DFT results

orthorhombic Al2 As2 Ga1 P1 (100) surface (Imm2), 8.0 Å slab by DFT-LDA => calculated smallest direct gap 1.478 eV
tetragonal ZrAl₃ (100) surface, 10.0 Å slab by GGA-PBE => surface energy 1.68 J/m2